Calculated properties

When migration of the He interstitial in cubic Ni$_3$Si (space group Pm-3m) is calculated with RPBE on rescaled r2SCAN geometries (remark: not checked against measurements), the migration barrier for 3D diffusion without ZPE correction is 0.27 eV and the 3D diffusion barrier with r2SCAN zero-point correction is 0.25 eV.

We ran r2SCAN+rVV10 on rescaled r2SCAN geometries on migration of the F interstitial in tetragonal MoSi$_2$ (space group I4/mmm) (remark: not checked against measurements) and found that its migration barrier for 3D diffusion without ZPE correction is 0.78 eV and its 3D diffusion barrier with r2SCAN zero-point correction is 0.77 eV.

We ran RPBE on rescaled r2SCAN geometries on migration of the H interstitial in hexagonal TaSi$_2$ (space group P6$_2$22) (remark: not checked against measurements) and found that its migration barrier for 3D diffusion without ZPE correction is 0.51 eV and its 3D diffusion barrier with r2SCAN zero-point correction is 0.47 eV.

When migration of the Br interstitial in cubic TaC (space group Fm-3m) (stable configuration: substitutional Br on the C sublattice plus the ejected C atom) is calculated with r2SCAN+rVV10 on rescaled r2SCAN geometries (remark: not checked against measurements; the small cell strains the interstitial, raising its energy; the small cell strains the saddle, raising its energy; a lower path may have been missed), the migration barrier for 3D diffusion without ZPE correction is 4.62 eV and the 3D diffusion barrier with r2SCAN zero-point correction is 4.61 eV.

When N migration by the interstitial mechanism in Ti2AlC (space group P63/mmc) is calculated with PBEsol on rescaled r2SCAN geometries (remark: not checked against measurements; reaching this path from the most stable site may cost more), the migration barrier for 3D diffusion without ZPE correction is 3.36 eV and the 3D diffusion barrier with r2SCAN zero-point correction is 3.32 eV.

When migration of the I interstitial in cubic NiAl (space group Pm-3m) (stable configuration: substitutional I on the Al sublattice plus the ejected Al atom) is calculated with r2SCAN+rVV10 on rescaled r2SCAN geometries (remark: not checked against measurements; the lowest interstitial has a host atom off its site, which may take a high barrier to reach; the small cell strains the interstitial, raising its energy; the small cell strains the saddle, raising its energy; reaching this path from the most stable site may cost more), the migration barrier for 3D diffusion without ZPE correction is 0.70 eV and the 3D diffusion barrier with r2SCAN zero-point correction is 0.69 eV.

We ran PBEsol on rescaled r2SCAN geometries on migration of the N interstitial in orthorhombic Mo$_2$C (space group Pbcn) (stable configuration: substitutional N on the C sublattice plus the ejected C atom) (remark: not checked against measurements; the lowest interstitial has a host atom off its site, which may take a high barrier to reach; in the undisturbed crystal it would dissolve less, bind to vacancies more strongly and perhaps move faster; reaching this path from the most stable site may cost more) and found that its migration barrier for 3D diffusion without ZPE correction is 2.82 eV and its 3D diffusion barrier with r2SCAN zero-point correction is 2.84 eV.

When migration of the B interstitial in tetragonal IrO$_2$ (space group P4$_2$/mnm) is calculated with r2SCAN+rVV10 on rescaled r2SCAN geometries (remark: not checked against measurements), the migration barrier for 3D diffusion without ZPE correction is 2.99 eV and the 3D diffusion barrier with r2SCAN zero-point correction is 2.96 eV.